First-principles data

monoclinic Sc4AuAsTe2 in P2/m | DFT-r2SCAN | intensity reflection coefficient at 450 nm 37 % | intensity reflection coefficient at 550 nm 34 % | intensity reflection coefficient at 633 nm 33 % | intensity reflection coefficient at 650 nm 32 %
hexagonal Sc3Ga4Ge2 in P-62m | DFT-r2SCAN | intensity reflection coefficient at 450 nm 53 % | intensity reflection coefficient at 550 nm 58 % | intensity reflection coefficient at 633 nm 58 % | intensity reflection coefficient at 650 nm 59 %
Sr2Pt2Sn in Immm | DFT-r2SCAN | intensity reflection coefficient at 450 nm 46 % | intensity reflection coefficient at 550 nm 46 % | intensity reflection coefficient at 633 nm 51 % | intensity reflection coefficient at 650 nm 53 %
trigonal La2Pd4GaAl in P-3m1 | DFT-r2SCAN | intensity reflection coefficient at 450 nm 37 % | intensity reflection coefficient at 550 nm 42 % | intensity reflection coefficient at 633 nm 49 % | intensity reflection coefficient at 650 nm 51 %
hexagonal Y3Mg3PdSi2 in P-62m | DFT-r2SCAN | intensity reflection coefficient at 450 nm 52 % | intensity reflection coefficient at 550 nm 49 % | intensity reflection coefficient at 633 nm 49 % | intensity reflection coefficient at 650 nm 50 %
Co2Si-type dinickel germanide | DFT-r2SCAN | intensity reflection coefficient at 450 nm 44 % | intensity reflection coefficient at 550 nm 51 % | intensity reflection coefficient at 633 nm 52 % | intensity reflection coefficient at 650 nm 53 %
LaZnGa4 in P6/mmm | DFT-r2SCAN | intensity reflection coefficient at 450 nm 64 % | intensity reflection coefficient at 550 nm 69 % | intensity reflection coefficient at 633 nm 71 % | intensity reflection coefficient at 650 nm 71 %
monoclinic IrGeAs in P21/c | DFT-r2SCAN | intensity reflection coefficient at 450 nm 46 % | intensity reflection coefficient at 550 nm 44 % | intensity reflection coefficient at 633 nm 43 % | intensity reflection coefficient at 650 nm 44 %